First-principles data

PET-OMat-S (machine-learned potential) predicts that BiNbO4 in Cmc2_1 (+2% uniaxial strain along [010], other dimensions held) has an energy relative to the unstrained cell of 1.561 meV/atom and a uniaxial stress, positive in tension of 1.765 GPa. PET-OMat-S (machine-learned potential) gives Zn2Gd in Fd-3m (+2% uniaxial strain along [110], other dimensions held) an energy relative to the unstrained cell of 2.555 meV/atom and a uniaxial stress, positive in tension of 2.052 GPa.